Computed values

Sr2SnO4 (P42/ncm, No. 138), Ta-on-Sn substitution, 1 in 4 by DFT-PBEsol (remark: doubtful) → substitutional energy -2.73 eV
Ti2MnIr2NiAl2 (P-4m2), Au substituting for Ir (site 1 of 2), 1 in 8 by r2SCAN+SOC → substitutional energy 1.67 eV